Gd1 In1 Rh2 (I4/mmm, #139) / HISS / calculated band-gap energy: 0.00 eV